With r2SCAN meta-GGA, we obtain for ZnBeO2 (I-42d) a shear modulus of 88 GPa and a Young's modulus of 227 GPa.

With HSE06 hybrid DFT, we obtain for SrCa2O3 (P-3m1, #164) a lattice thermal conductivity along a at 300 K by the Boltzmann equation in HSE06 of 9.17 W/(m K), a lattice thermal conductivity along b at 300 K by the Boltzmann equation in HSE06 of 9.17 W/(m K), a lattice thermal conductivity along c at 300 K by the Boltzmann equation in HSE06 of 7.80 W/(m K), a free path beyond which half of the heat is carried at 300 K by the Boltzmann equation in HSE06 of 29.2 nm, a mean lattice thermal conductivity with one isotope of each element at 300 K by the Boltzmann equation in HSE06 of 8.78 W/(m K) and a share of the heat-carrying phonons' scattering that is by four-phonon collisions at 300 K by the Boltzmann equation in HSE06 of 6.8 %.

Calculations on CsGaS2-mC16 (C2/c, #15) (temperature: 600, carriers: electrons, doping: 19) with r2SCAN meta-GGA yield a mobility of electrons at 600 K by AMSET along the second-best axis of 2 cm²/(V s), a share of polar phonons in the pure crystal's scattering of electrons at 600 K of 98 %, a rate at which polar phonons scatter electrons in the pure crystal at 600 K of 821.5 per ps, a mobility with 10¹⁹ electrons per cm³ at 600 K by AMSET of 2 cm²/(V s), a conductivity with 10¹⁹ electrons per cm³ at 600 K by AMSET of 4 S/cm and a peak power factor with electrons at 600 K by AMSET along the best axis of 8.2 μW/(cm K²).

With derived from AMSET without the carriers' screening of phonons (r2SCAN's bands fitted to HSE06's, with spin-orbit coupling), and from the phonons' Boltzmann equation (r2SCAN+rVV10), we obtain for MgCdTe2 (P-4m2) a peak figure of merit with electrons at 900 K for the lattice scaled from 300 K of 0.274.